First-principles data

Crystal & System & Method & Average Ag–N(amine) bond length [Å] & Mean bond length ⟨Ag–O_w⟩ [Å] & Hydrogen-bond number N_HB (donor: solute, acceptor: outer waters) & Number of H-bonds accepted from outer-shell waters \\
\hline
[Ag(C₂H₇NO)(H₂O)]⁺(aq) & linear, singlet, ligand bound by 1 amine N, protonated at alcohol O; ligand, in any protonation state: ethanolamine & B3LYP-D4/C-PCM with 12 explicit outer waters & 2.144 & 2.180 & 5 & 2 \\